Simulation summary

Formula & Symmetry & Case & Functional & Remark & Result \\
\hline
trigonal SrBa$_2$O$_3$ & P$\bar{3}$m1, #164 & n-type carriers & HSE06+SOC & - & absolute Seebeck coefficient S(T = 900 K) at doping level N = 1e+18 cm⁻³ -659 μV K⁻¹; absolute Seebeck coefficient S(T = 900 K) at doping level N = 1e+19 cm⁻³ -461 μV K⁻¹; absolute Seebeck coefficient S(T = 900 K) at doping level N = 1e+20 cm⁻³ -266 μV K⁻¹; absolute Seebeck coefficient S(T = 900 K) at doping level N = 1e+21 cm⁻³ -99 μV K⁻¹ \\
AgAsTeO6 & P-31c & electrons & HSE06+SOC & - & absolute Seebeck coefficient S(T = 900 K) at doping level N = 1e+18 cm⁻³ -510 μV K⁻¹; absolute Seebeck coefficient S(T = 900 K) at doping level N = 1e+19 cm⁻³ -314 μV K⁻¹; absolute Seebeck coefficient S(T = 900 K) at doping level N = 1e+20 cm⁻³ -138 μV K⁻¹ \\
monoclinic Sr$_6$Te$_3$SeS$_2$ & C2/m, #12 & n-type carriers & HSE06+SOC & - & absolute Seebeck coefficient S(T = 900 K) at doping level N = 1e+18 cm⁻³ -626 μV K⁻¹; absolute Seebeck coefficient S(T = 900 K) at doping level N = 1e+19 cm⁻³ -428 μV K⁻¹; absolute Seebeck coefficient S(T = 900 K) at doping level N = 1e+20 cm⁻³ -234 μV K⁻¹; absolute Seebeck coefficient S(T = 900 K) at doping level N = 1e+21 cm⁻³ -77 μV K⁻¹ \\
rhombohedral PdSr$_4$O$_6$ & R$\bar{3}$c, #167 & n-type carriers & HSE06+SOC & - & absolute Seebeck coefficient S(T = 900 K) at doping level N = 1e+18 cm⁻³ -827 μV K⁻¹; absolute Seebeck coefficient S(T = 900 K) at doping level N = 1e+19 cm⁻³ -628 μV K⁻¹; absolute Seebeck coefficient S(T = 900 K) at doping level N = 1e+20 cm⁻³ -430 μV K⁻¹; absolute Seebeck coefficient S(T = 900 K) at doping level N = 1e+21 cm⁻³ -230 μV K⁻¹ \\
MgO & - & n-type carriers & HSE06+SOC & - & absolute Seebeck coefficient S(T = 900 K) at doping level N = 1e+18 cm⁻³ -505 μV K⁻¹; absolute Seebeck coefficient S(T = 900 K) at doping level N = 1e+19 cm⁻³ -309 μV K⁻¹; absolute Seebeck coefficient S(T = 900 K) at doping level N = 1e+20 cm⁻³ -133 μV K⁻¹ \\
ScNbO4 & C2/m & holes & r2SCAN+SOC & The holes are so heavy that they may hop rather than move in bands, which the calculation assumes & absolute Seebeck coefficient S(T = 900 K) at doping level N = 1e+18 cm⁻³ 888 μV K⁻¹; absolute Seebeck coefficient S(T = 900 K) at doping level N = 1e+19 cm⁻³ 690 μV K⁻¹; absolute Seebeck coefficient S(T = 900 K) at doping level N = 1e+20 cm⁻³ 491 μV K⁻¹; absolute Seebeck coefficient S(T = 900 K) at doping level N = 1e+21 cm⁻³ 292 μV K⁻¹ \\
SrCaLaBiO6 & Pc & holes & r2SCAN+SOC & The holes are so heavy that they may hop rather than move in bands, which the calculation assumes & absolute Seebeck coefficient S(T = 900 K) at doping level N = 1e+18 cm⁻³ 854 μV K⁻¹; absolute Seebeck coefficient S(T = 900 K) at doping level N = 1e+19 cm⁻³ 656 μV K⁻¹; absolute Seebeck coefficient S(T = 900 K) at doping level N = 1e+20 cm⁻³ 457 μV K⁻¹; absolute Seebeck coefficient S(T = 900 K) at doping level N = 1e+21 cm⁻³ 259 μV K⁻¹ \\
β-MgCl2 & P-3m1 & electrons & HSE06+SOC & - & absolute Seebeck coefficient S(T = 900 K) at doping level N = 1e+18 cm⁻³ -510 μV K⁻¹; absolute Seebeck coefficient S(T = 900 K) at doping level N = 1e+19 cm⁻³ -314 μV K⁻¹; absolute Seebeck coefficient S(T = 900 K) at doping level N = 1e+20 cm⁻³ -137 μV K⁻¹ \\